Calculated properties

Q: What does DFT-PBEsol give for hcp Ru (21-31) twin boundary, Nb segregant (one solute per 0.93 nm² of boundary area) (remark: the same calculation in r2SCAN missed its lab check)?
A: The lowest segregation energy, referenced to a substitutional site in bulk Ru (negative values favour segregation) is -0.73 eV.